First-principles data

[SOGGA11] IrPTe (#198): electron effective mass m* = 0.53 m_0
[r²SCAN] KLuO2 (#194): electron effective mass m* = 0.42 m_0
[HSE06] Ba3PtO4 (#139) (remark: doubtful): electron effective mass m* = 0.73 m_0
[PBEsol] AgAlSiTe4 (#82): electron effective mass m* = 0.41 m_0
[AM05] Mg6ZnSe3Te4 (#160): electron effective mass m* = 0.17 m_0
[r2SCAN+D3(BJ)] Y2H2SOSe2 (#6): electron effective mass m* = 1.32 m_0
[r²SCAN] ordered Hg0.2Cd0.8Se (#82): electron effective mass m* = 0.07 m_0
[LDA] CdZn4S5 (R3m): electron effective mass m* = 0.15 m_0
[optB88-vdW] Sr2ZnPBi (#11) (remark: doubtful: the gap is so narrow that the bands may be inverted): electron effective mass m* = 0.06 m_0
[r²SCAN] Zr2Co2BiSb (#115), 1 + 1 superlattice (remark: doubtful): electron effective mass m* = 1.57 m_0
[HSE06] CsVBr6 (C2/m) (remark: doubtful): electron effective mass m* = 2.05 m_0
[HSEsol] Ca2TaN3 (#15): electron effective mass m* = 0.48 m_0
[SCAN] half-Heusler HfPtGe (#216): electron effective mass m* = 1.00 m_0
[r²SCAN] SrCu2Te2 (I4/mmm): electron effective mass m* = 0.24 m_0
[mBEEF] AgInSiSe4 (#82): electron effective mass m* = 0.25 m_0
[PBEsol] Ba2CaSnSeS3 (Pm): electron effective mass m* = 0.43 m_0